At the r2SCAN (VASP) level, interstitial H at the (5,3) triple Shockley stacking fault on the (0001) plane of SiC (P6₃mc) (4H host, Zhdanov sequence running toward the Si-terminated surface, +1 charge state, energy zero at its ground-state bulk site on the polar SF's lower-energy side) (remark: not checked against measurements; a relaxation didn't converge; uncertain by about 0.01 eV from the potential step across the fault) shows a site energy at 0.3 Å from the fault center toward the cation face, next to 1 C of 0.201 eV, a site energy at 0.5 Å from the fault center toward the anion face, next to 1 C of 0.180 eV, a site energy at 2.2 Å from the fault center toward the anion face, next to 1 C of 0.139 eV, a site energy at 3.3 Å from the fault center toward the cation face, next to 1 C of 0.198 eV, a site energy at 4.7 Å from the fault center toward the anion face, next to 1 C of 0.074 eV and a site energy at 12.9 Å from the fault center toward the cation face, next to 1 C of 0.252 eV.
According to PBEsol on rescaled r2SCAN geometries (VASP), Te substituting for Ge at an intrinsic stacking fault (ISF) on (111) in Ge (Fd3̄m) (net charge 0, measured from its energy on the bulk site) (remark: not checked against measurements; the reference site may not be converged; the charge may not stay on the guest; a lower structure may be missing) has a segregation energy in a hexagonally stacked layer 0.4 Å from the fault centre of -0.314 eV and a segregation energy in a hexagonally stacked layer 2.9 Å from the fault centre of -0.075 eV.